First-principles data

| compound | space group | system | theory | Curie temperature by linear response [K] |
|---|---|---|---|---|
| Gd2Mn2Ni5Cu3 | Cmcm | transition: Curie | r²SCAN+U linear response, Monte Carlo | 616 |
| Fe2NiH | I4mm | transition: Curie | r²SCAN linear response, Monte Carlo | 1677 |